formula  space group  functional  volume [Å³ per atom]
sodium calcium molybdenum fluoride NaCa2MoF8  Cmmm  r2SCAN+U  15.0